HfTaNb4B8 (C2/m, no. 12) by r²SCAN -> distance from tantalum to the closest atom in its first coordination shell 2.464 angstrom, maximum first-shell bond length around tantalum 2.500 angstrom
TaMo2S3Se3 (Cm, no. 8) by r2SCAN+D3(BJ) -> distance from tantalum to the closest atom in its first coordination shell 2.431 angstrom, maximum first-shell bond length around tantalum 2.571 angstrom
Ta2WSnS8 (Cm, no. 8) by r2SCAN+D3(BJ) -> distance from tantalum to the closest atom in its first coordination shell 2.436 angstrom, maximum first-shell bond length around tantalum 2.498 angstrom
Ta5NbS8 (Pm, no. 6) by r²SCAN -> distance from tantalum to the closest atom in its first coordination shell 2.453 angstrom, maximum first-shell bond length around tantalum 2.848 angstrom
Ta2PdS6 (C2/m, no. 12) by r2SCAN+D3(BJ) -> distance from tantalum to the closest atom in its first coordination shell 2.478 angstrom, maximum first-shell bond length around tantalum 2.602 angstrom
Ba3FeTa2O9 (P-3m1, no. 164), +3% isotropic strain within the (0001) plane by r²SCAN (remark: doubtful: the cells may be in different spin or electronic states, so their differences needn't come from the stated change) -> distance from tantalum to the closest atom in its first coordination shell 1.936 angstrom
strontium metatantalate (C2/m, no. 12) by HSE06 -> distance from tantalum to the closest atom in its first coordination shell 1.816 angstrom, maximum first-shell bond length around tantalum 2.211 angstrom
LuTaSe4 (P2/c) by HSE06 -> distance from tantalum to the closest atom in its first coordination shell 2.428 angstrom, maximum first-shell bond length around tantalum 2.655 angstrom